DFT results

DFT (r2SCAN) predicts that Na2MgB4 (R-3m, no. 166) has an E_form of 0.04 eV atom⁻¹. rev-vdW-DF2 predicts that BiSeBr (P-3m1, no. 164) has an E_form of -0.56 eV atom⁻¹. DFT (r2SCAN) gives Y3RuO7 (C2221, no. 20) an E_form of -3.06 eV atom⁻¹. HSEsol predicts that Cd3SnAsPSe2 (Pmm2, no. 25) has an E_form of -0.43 eV atom⁻¹. DFT (r2SCAN) gives Cd2Al2O5 (Cc) an E_form of -2.33 eV atom⁻¹. DFT (r2SCAN) predicts that V12Al3C8 (P63/mcm, no. 193) has an E_form of -0.64 eV atom⁻¹. DFT (r2SCAN) gives ordered ScGa0.5Al0.5Te3 (P21/m, no. 11) an E_form of -0.98 eV atom⁻¹. DFT (r2SCAN) predicts that CoGa5O9 (P-1, no. 2) has an E_form of -1.94 eV atom⁻¹. DFT (r2SCAN) predicts that ScTaN (P4/nmm, no. 129) has an E_form of -1.41 eV atom⁻¹. DFT (r2SCAN) predicts that La2W3O12 (C2/c, no. 15) has an E_form of -2.87 eV atom⁻¹. In the lab, it shows a formation enthalpy of -4540 kJ/mol. DFT (r2SCAN) predicts that Cu27Pb2Sn24Sb4 (C2/m) has an E_form of 0.03 eV atom⁻¹. DFT (r2SCAN) predicts that PdSi (I4/mmm, no. 139) has an E_form of -0.20 eV atom⁻¹. When PdSi (Pnma) is measured, the formation enthalpy is -57.7 kJ/mol (298 K). DFT (r2SCAN) gives Pt3AlSi5 (Imm2, no. 44) an E_form of -0.58 eV atom⁻¹. r2SCAN+rVV10 predicts that SrPrInS4 (Pnma, no. 62) has an E_form of -1.83 eV atom⁻¹. DFT (r2SCAN) predicts that Sr12Pd12Ag12Zn8Ga (Pm-3m, no. 221) has an E_form of -0.43 eV atom⁻¹. HSE06+D3 predicts that triclinic NbS3 has an E_form of -0.95 eV atom⁻¹.